Rh4NiZn [C2/m] | vdW-DF3-opt2 | V/N: 13.2 Å^3/atom
Pb$_2$ZrSnO$_6$ [R3, rhombohedral] | DFT-LDA | V/N: 13.4 Å^3/atom
As$_4$S$_3$O [P1, triclinic] | rVV10 | V/N: 22.7 Å^3/atom
In$_2$Cu$_2$Hf$_2$SeS$_5$ [Pm, monoclinic] | PET-OMat-S (machine-learned potential) | V/N: 22.8 Å^3/atom
Ca2Bi2O7 [Imma] | HSE06 hybrid DFT | V/N: 14.1 Å^3/atom
Ni$_3$PdGe$_4$ [Cc, monoclinic] | DFT (PBEsol) | V/N: 13.8 Å^3/atom
ZnS$_2$C$_2$O$_6$F$_6$ [R$\bar{3}$, rhombohedral] | MACE-MPA-0+D3(BJ) (machine-learned potential) | V/N: 13.6 Å^3/atom
CsRbAg$_6$Te$_4$ [C2/m, monoclinic] | r2SCAN meta-GGA | V/N: 38.0 Å^3/atom